First-principles data

a-InGaZnO (In:Ga:Zn = 5:1:6), Zn atom (bonded to 4 O; 2.28 Å from the defect) at an O vacancy holding two H (charge +2; as one H on metal and a hydroxyl; the missing O was bonded to 1 In and 3 Zn; nearest metals Zn at 1.8 Å, In at 2.0 Å, Zn at 2.4 Å, Zn at 2.4 Å and In at 3.6 Å)
functional: HSE06 on r2SCAN geometries
remark: such values missed their lab check; a learned potential made the glass; includes a lasting rearrangement of the glass
⁶⁷Zn quadrupolar coupling constant C_Q: 26.0 MHz

non-crystalline InGaZnO₄ formed by cooling at 270 kelvin per picosecond, Ga atom (with a share of the trapped electrons; neighbours O at 1.85, 1.98, 2.02 and 2.20 Å; nearest metal In at 2.74 Å; 1.72 Å from the defect) at an O vacancy (charge 0; the missing O was bonded to 1 In, 2 Ga and 1 Zn; nearest metals In at 1.2 Å, Ga at 1.7 Å, Ga at 2.3 Å, Zn at 2.6 Å and In at 3.6 Å)
functional: r²SCAN
remark: such values missed their lab check; a learned potential made the glass
quadrupole interaction constant C_Q of the ⁷¹Ga nucleus: -20.2 MHz
ηQ: 0.20

an isolated pair of neutral N and S atoms, lowest electronic state found, positive if the S end is positive
functional: scalar-relativistic r2SCAN
net electric dipole at a pair distance of 0.8 Å: 1.17 D
net electric dipole at a pair distance of 0.9 Å: 1.31 D
net electric dipole at a pair distance of 1 Å: 1.51 D
net electric dipole at a pair distance of 1.1 Å: 1.70 D
net electric dipole at a pair distance of 1.2 Å: 1.83 D
net electric dipole at a pair distance of 1.3 Å: 1.88 D

glassy HfO₂, one H2O molecule, lowest-energy interstitial site of one cell, centre 2.45 Å from the nearest pristine host atom, shortest contact with the host H···O 1.56 Å, static configuration
functional: r2SCAN+rVV10
remark: a learned potential made the glass; for the intact gas, which may also react with the glass
atoms-in-molecules (AIM) net molecular charge: 0.01 e
maximum intramolecular bond length d_max: 1.024 Å
greatest distance moved by any atom of the glass: 0.23 Å
glass strain energy: 0.57 eV

HfO₂:Ca (Pca2₁, 3.12% cation-site substitution, 1.56% of O sites vacant for charge balance), (111) thin film, in-plane biaxial strain -3%, one Hf₃₁CaO₆₃ quasirandom supercell, homogeneous ferroelectric switching along the Pbcm path in which O²⁻ penetrates the cation planes
functional: r²SCAN
remark: the same calculation in r2SCAN+rVV10 missed its lab check; real films switch at far lower fields
intrinsic coercive field for forward switching, from the steepest slope of the energy path: 17.6 MV/cm
ideal coercive field from the steepest point of the switching energy profile, backward: 21.6 MV/cm

rock-salt ZrN, Si substitutional on N
functional: r²SCAN
remark: not checked against measurements
V_rel: 14.1 Å^3
rate of change of formation energy with (001) in-plane biaxial tensile strain: -364 meV/%
∂E_form/∂ε for [100] uniaxial loading with free lateral relaxation, tensile strain positive: -150 meV/%

gas-phase dissociation YEtCl2⁺ → YCl2⁺ + C2H5
functional: ωB97M-V//ωB97X-D3(BJ)
remark: not checked against measurements
dissociation energy (T = 0 K): 1.33 eV

amorphous Ga2O3, O atom (bonded to 4 Ga; 3.60 Å from the defect) at interstitial H (charge -1; as H on metal; nearest metals Ga at 1.6 Å, Ga at 2.3 Å, Ga at 2.6 Å, Ga at 2.7 Å and Ga at 3.1 Å)
functional: HSE06 on r2SCAN geometries
remark: such values missed their lab check; a learned potential made the glass; usually not the lowest form at this charge; includes a lasting rearrangement of the glass; the sign means little, as η is near 1
NQCC C_Q for ¹⁷O: -3.15 MHz

vacancy-compensated Mg-doped HfO₂ (monoclinic, P21/c) with 3.12% Mg on cation sites and 1.56% vacancies on O sites, lattice-matched to the polar phase's (111) plane under +3% biaxial strain, own minimum-energy orientation, cation disorder from a single Hf₃₁MgO₆₃ SQS
functional: r2SCAN+rVV10
remark: not checked against measurements
energy referenced to the polar Pca21 film: -50.4 meV per formula unit

a-InGaZnO (In:Ga:Zn = 2:1:2), In atom (bonded to 5 O; 3.29 Å from the defect) at interstitial H (charge -1; as H on metal; nearest metals Ga at 1.6 Å, Ga at 2.1 Å, Zn at 2.9 Å, Ga at 3.2 Å and Ga at 3.2 Å)
functional: r²SCAN
remark: not checked against measurements; a learned potential made the glass; usually not the lowest form at this charge; without the cell's charged background, about 0.2 eV higher per unit of positive charge; with the core hole its sign may differ
In 1s binding energy shift in the initial-state approximation, relative to the In mean in the pristine film: 0.09 eV
ΔEB(In 1s, initial state) with respect to the same site in the defect-free cell: 0.09 eV

the gas-phase dissociation RuOBr4 → RuOBr3 + Br
functional: PBE0-D3(BJ)//ωB97X-D3(BJ)
remark: not checked against measurements
bond strength (BDE, 0 K): 1.12 eV

an isolated pair of neutral Ca and Tl atoms, lowest electronic state found, relative to the separate atoms
functional: scalar-relativistic Hartree-Fock
remark: not checked against measurements
pair potential V(r) at r = 0.7 Å: 742.5 eV
pair potential V(r) at r = 0.8 Å: 449.7 eV
pair potential V(r) at r = 0.9 Å: 284.6 eV

gaseous Ca(O2CH)2, name: bis(formato)calcium
functional: ωB97X-D3(BJ)
distance from central Ca to ligand O: 2.297 Å
θ_min(O–Ca–O): 58 degrees
largest angle subtended at Ca by two O atoms: 140 degrees

Ge(100)-(2×1), with one H on each dimer atom, band of the Ge-H stretch of GeH bonded to three Ge (3 modes per cell) at the reacting site after the step Ge-H* + Hf(NMe2)4 → Ge-Hf(NMe2)3* + HNMe2, 1.3 nm² cell
functional: PBEsol
remark: not checked against measurements; the product may have lower forms; rough, from few k-points
sum of the two in-plane components of the infrared intensity per cell: 160 km/mol

AuCu3-type YTl₃, r2SCAN lattice parameters and atomic positions
functional: HSE06
ballistic conductance per unit area across the (001) plane: 0.643 ×10¹⁵ S/m²
ballistic conductance per unit area across the (110) plane: 0.650 ×10¹⁵ S/m²
ballistic conductance per unit area across the (111) plane: 0.639 ×10¹⁵ S/m²

Si(110), with one H on each top Si atom, reaction Si-H* + SiH3Cl → Si-Cl* + SiH4, 1.25 nm² cell
functional: rev-vdW-DF2//r2SCAN+rVV10
remark: r2SCAN+rVV10 missed its lab check on barriers
barrier height measured from the adsorbed state: 1.75 eV
apparent activation energy relative to the separated reactants: 1.53 eV

neutral B atom interacting with a neutral Lu atom in vacuum, spin treatment: unrestricted, state: lowest found
functional: scalar-relativistic r2SCAN
difference between the numbers of majority- and minority-spin electrons at 1 Å: 0.00
difference between the numbers of majority- and minority-spin electrons at 1.1 Å: 0.00
difference between the numbers of majority- and minority-spin electrons at 1.2 Å: 0.00
difference between the numbers of majority- and minority-spin electrons at 1.3 Å: 0.00
difference between the numbers of majority- and minority-spin electrons at 1.4 Å: 0.00
difference between the numbers of majority- and minority-spin electrons at 1.5 Å: 0.00

sapphire (Al₂O₃), defect pair of a C substitutional on Al and a F substitutional on O, charge state 0, C1 symmetry
functional: RPBE at r2SCAN's lattice
average C–O bond length over 3 bonds to the defect C: 1.507 Å
average F–Al bond length over 2 bonds to the defect F: 1.865 Å

indium gallium oxide (amorphous, 3 In per 1 Ga), In atom (neighbours O at 2.04, 2.14, 2.22 and 2.23 Å; nearest metal Ga at 3.17 Å; 1.97 Å from the defect) with the most spin in its sphere at an O vacancy (charge +1; the missing O was bonded to 4 In; nearest metals In at 2.0 Å, In at 2.3 Å, In at 2.6 Å, In at 3.4 Å and In at 3.9 Å)
functional: HSE06 on r2SCAN geometries
remark: a learned potential made the glass; it may ionize in a larger cell; this form is never the stable one in HSE06
s-channel spin population in the atom's projector augmented-wave sphere: 0.077 electrons
p spin population ρp inside the atom's PAW sphere: 0.060 electrons
spin-up minus spin-down d occupation in the atom's PAW sphere: 0.010 electrons

bare Ru(0001), reaction MoCl5 → MoCl4* + Cl* at a full inhibitor layer of butylphosphonic acid (bound by BuPO3H2 → PC4H10O3* + ½ H2; 5.7 per nm²), 1.57 nm² cell
functional: rev-vdW-DF2//r2SCAN+rVV10
remark: not checked against measurements; from a constrained structure, not a true saddle; the adsorbed precursor is ionized, so this holds only at about one per cell; the inhibitors move aside, over an unknown barrier; the reference layer relaxed to a lower form
barrier height measured from the adsorbed state: 5.88 eV

the reaction BHN(C(CH3)(NCH(CH3)2))(CH(CH3)2)* → BN(C(CH3)(NCH(CH3)2))(CH(CH3)2)* + H* on Co(0001)
functional: r2SCAN+rVV10//rev-vdW-DF2
remark: not checked against measurements; its magnetic state may differ from rev-vdW-DF2's
ΔEr (each adsorbed species calculated separately): -0.32 eV

a-InGaZnO (In:Ga:Zn = 1:1:4), In atom (bonded to 6 O at 2.07 to 2.33 Å), melt-quench model no. 4, without defects
functional: LAK on r2SCAN geometries
remark: such values missed their lab check, which had only other elements; a learned potential made the glass
indium-115 quadrupolar coupling C_Q: 86 MHz

Rh(cyclo[CCHCHCHCH]) adsorbed on Al/Rh-terminated RhAl(110)
functional: rev-vdW-DF2
remark: this method missed its lab check
ΔEf (vs. Rh(s), CH₄(g), H₂(g)): 6.27 eV

a shorted capacitor of polar (Pca21) Hf0.5Zr0.5O2 (001) between Ti-ended TiN(111) electrodes, 8 cation planes thick, ordered alloy, rock-salt TiN strained to fit the film, abrupt single-domain model, polarization counted from cubic fluorite, with 1/2 N added for each outermost cation at its top interface, polarized toward the top interface, planes counted from the interface that the polarization points away from
functional: r2SCAN+rVV10
remark: not checked against measurements
avg. cation Bader charge, cation plane no. 1: 2.19 e
avg. cation Bader charge, cation plane no. 2: 2.67 e
avg. cation Bader charge, cation plane no. 3: 2.67 e
avg. cation Bader charge, cation plane no. 4: 2.67 e
avg. cation Bader charge, cation plane no. 5: 2.67 e
avg. cation Bader charge, cation plane no. 6: 2.66 e